Computed values

Task: estimate the SCAN result for monoclinic YScAlN3 (space group C2/m) (at 3 GPa).
Answer: m_e* 0.33 m0